Calculated properties

crystal & case & method & d_min(C–Co), adsorbate C to surface Co [angstrom] & carbon–oxygen bond length in the adsorbate [angstrom] \\
\hline
CO_ad on the CoAl(110) facet terminated by both Al and Co and already bearing AlCl at a surface density of 6.6 nm⁻² & in-plane cell area 0.91 nm² & rev-vdW-DF2 & 1.73 & 1.17 \\